Computed values

rutile SnO2 (space group P42/mnm), In on Sn's site next to Zn on Sn's site | PBE0 | transition level above valence band (-2/-3) 2.33 eV